First-principles data

1. a free-standing (110) film of 4 cation layers cut from rutile (P42/mnm) SnO2, 2×1 cell, with 2 HF taken up on each face per 43 Å² cell: r2SCAN+rVV10 (remark: not checked against measurements) surface excess stress parallel to the cell edge of length 6.40 Å (positive values indicate tension) 0.36 N/m, in-plane surface stress normal to the 6.40 Å lattice vector (positive = tensile) 1.77 N/m, magnitude of the surface stress fxy (x along the 6.40 Å cell edge) 0.00 N/m